DFT results

P on Ge's site with added H near the interface of pseudomorphic Si0.5Ge0.5 on Si(001), 3.5 angstroms inside the Si₀.₅Ge₀.₅ from interface 1
functional: HISS
remark: one site in one model; one charge is only metastable; the passivant doesn't stay bonded at the defect; the same calculation in HSE06 missed its lab check
+1/0 trap level above the Si₀.₅Ge₀.₅ valence band edge: -0.09 eV

4H-SiC, antisite C on the Si sublattice adjacent to N at the C position, 4H crystal, complex on hexagonal (h) carbon and cubic (k) silicon sites, Q = 0, electron spin 1/2, roughly Cs geometry
functional: PBEsol on HSE06 geometries
net unpaired spin on all carbon atoms combined: 0.69 electrons
net unpaired spin on all nitrogen atoms combined: 0.02 electrons
net unpaired spin on all silicon atoms combined: 0.29 electrons